Calculated properties

Task: estimate the DFT (PBEsol) result for Sn3Pd2RhY2La [Amm2].
Answer: density of states within about 0.2 eV of the Fermi level 0.502 states/eV per atom

Q: What does DFT (r2SCAN) give for the (11-20) facet of Zn6Ir2Mg [R-3m] (film 3.6 angstroms in thickness) (remark: doubtful)?
A: The density of states within about 0.2 eV of the Fermi level is 0.399 states/eV per atom.

Task: estimate the r2SCAN+SOC result for ordered Hf0.5Zr0.5As0.5P0.5 [P-3m1].
Answer: density of states within about 0.2 eV of the Fermi level 0.250 states/eV per atom

Task: estimate the DFT (r2SCAN) result for the (010) facet of Sn2ZnSr [P21/m] (film 13.5 angstroms in thickness).
Answer: density of states within about 0.2 eV of the Fermi level 0.303 states/eV per atom

Q: What does HSEsol give for the (010) surface of TaAu5 [Amm2] (8.4 Å film) (remark: doubtful: the cells may differ in a second way, such as a distortion that only some of them made, so their differences needn't come from the stated change)?
A: The density of states within about 0.2 eV of the Fermi level is 0.367 states/eV per atom.

Q: What does rVV10 give for an atomically thin sheet of TiHf2Se4Te2 [Cm] (1L nanosheet)?
A: The density of states within about 0.2 eV of the Fermi level is 0.299 states/eV per atom.

Task: estimate the DFT-LDA result for Ir2BaBAs [I4mm].
Answer: density of states within about 0.2 eV of the Fermi level 0.289 states/eV per atom

Task: estimate the HISS result for the (110) facet of InZnLaCa [F-43m] (film 8.0 angstroms in thickness) (remark: doubtful).
Answer: density of states within about 0.2 eV of the Fermi level 0.418 states/eV per atom

Q: What does DFT (PBEsol) give for the (110) facet of InCaN [P4/nmm] (film 10.2 angstroms in thickness) (remark: doubtful)?
A: The density of states within about 0.2 eV of the Fermi level is 0.175 states/eV per atom.

Q: What does DFT (r2SCAN) give for the (110) facet of Al2Co3Ti [P4/mmm] (film 4.1 angstroms in thickness)?
A: The density of states within about 0.2 eV of the Fermi level is 0.790 states/eV per atom, the spin polarisation near the Fermi level is -14.89 % and the largest spin moment on one atom is 1.126 μB.

Task: estimate the hybrid DFT (HSE06) result for the (11-20) facet of AlRuZr4C2 [P-6m2] (film 8.1 angstroms in thickness).
Answer: density of states within about 0.2 eV of the Fermi level 0.444 states/eV per atom

Q: What does DFT (PBEsol) give for a film with its surfaces parallel to the (100) planes of IrZrSi (thickness ≈ 13 Å)?
A: The density of states within about 0.2 eV of the Fermi level is 0.668 states/eV per atom.

Task: estimate the hybrid DFT (HSE06) result for Fe2LaPN [Cmcm].
Answer: density of states within about 0.2 eV of the Fermi level 0.403 states/eV per atom

Task: estimate the r2SCAN+D3(BJ) result for the (010) surface of Sc3As2 [Pnma] (3.9 Å film).
Answer: density of states within about 0.2 eV of the Fermi level 1.348 states/eV per atom

Task: estimate the WC result for the (100) facet of LaBa4O5 [I4] (film 8.5 angstroms in thickness).
Answer: density of states within about 0.2 eV of the Fermi level 0.281 states/eV per atom

Task: estimate the optB86b-vdW result for the (010) facet of BiMoO4 [Pnc2] (film 5.4 angstroms in thickness).
Answer: density of states within about 0.2 eV of the Fermi level 0.503 states/eV per atom and largest spin moment on one atom 0.000 μB

Q: What does DFT (PBEsol) give for the (010) facet of cerium orthoniobate [C2/c] (film 16.8 angstroms in thickness)?
A: The density of states within about 0.2 eV of the Fermi level is 1.320 states/eV per atom, the spin polarisation near the Fermi level is 97.16 % and the largest spin moment on one atom is 0.871 μB.

Q: What does DFT (r2SCAN) give for InY2P [R-3m]?
A: The density of states within about 0.2 eV of the Fermi level is 0.426 states/eV per atom and the mean Fermi velocity is 5.610 10⁵ m/s.

Task: estimate the optB88-vdW result for the (10-10) facet of GaNiHf [P-62m] (film 17.6 angstroms in thickness).
Answer: density of states within about 0.2 eV of the Fermi level 0.508 states/eV per atom

Task: estimate the DFT (PBEsol) result for the (110) facet of PdPt3W2 [Pmm2] (film 9.0 angstroms in thickness).
Answer: density of states within about 0.2 eV of the Fermi level 0.585 states/eV per atom

Q: What does DFT-LDA give for a film with its surfaces parallel to the (010) planes of RuMo2Nb3 (approx. thickness: 14 Å, orientation: {110} (parent cubic basis), substitution: Pt for outermost Ru) (remark: doubtful)?
A: The density of states within about 0.2 eV of the Fermi level is 0.756 states/eV per atom.

Q: What does HSEsol give for the (100) facet of BiMoTi4 [C2/m] (film 14.3 angstroms in thickness)?
A: The density of states within about 0.2 eV of the Fermi level is 0.568 states/eV per atom.

Task: estimate the optB86b-vdW result for the (110) facet of Sn4Au [I41/a] (film 4.4 angstroms in thickness) (remark: doubtful).
Answer: density of states within about 0.2 eV of the Fermi level 0.311 states/eV per atom

Q: What does SOGGA give for La4Mg5Ca [P4/mmm]?
A: The density of states within about 0.2 eV of the Fermi level is 1.012 states/eV per atom.

Task: estimate the hybrid DFT (HSE06) result for the (100) facet of Cu3Ba2Se2O2 [I4/mmm] (film 4.0 angstroms in thickness) (remark: doubtful).
Answer: density of states within about 0.2 eV of the Fermi level 0.328 states/eV per atom

Q: What does DFT (PBEsol) give for Ag3SeF2 [Immm]?
A: The density of states within about 0.2 eV of the Fermi level is 0.238 states/eV per atom, the shear modulus (Hill average) is 6.07 GPa, the Young's modulus (Hill average) is 17.68 GPa, the Poisson's ratio (Hill average) is 0.457, the longitudinal speed of sound in a polycrystal is 3.199 km/s and the transverse speed of sound in a polycrystal is 0.902 km/s.

Task: estimate the DFT-LDA result for the (100) facet of Sn3Ge4 [C2/m] (H-passivated thin film, t = 14.1 Å).
Answer: density of states within about 0.2 eV of the Fermi level 0.018 states/eV per atom

Q: What does DFT (PBEsol) give for a (100) film of AgIn (about 13 Å thick (on the ordered crystal's own axes), with Al for the outermost In) (remark: doubtful)?
A: The density of states within about 0.2 eV of the Fermi level is 0.301 states/eV per atom.

Task: estimate the optB88-vdW result for the (101) surface of CaSc4Ni5 [P4/mmm] (12.4 Å film).
Answer: density of states within about 0.2 eV of the Fermi level 0.728 states/eV per atom

Q: What does DFT (r2SCAN) give for the (110) surface of Ru4FeGa5 [P4/mmm] (8.4 Å film)?
A: The density of states within about 0.2 eV of the Fermi level is 0.750 states/eV per atom, the spin polarisation near the Fermi level is -29.82 % and the largest spin moment on one atom is 2.763 μB.

Task: estimate the DFT-LDA result for WTa2C3 [I4/mmm].
Answer: density of states within about 0.2 eV of the Fermi level 0.378 states/eV per atom

Task: estimate the SCAN+rVV10 result for alpha-elemental tin [Fd-3m].
Answer: density of states within about 0.2 eV of the Fermi level 0.082 states/eV per atom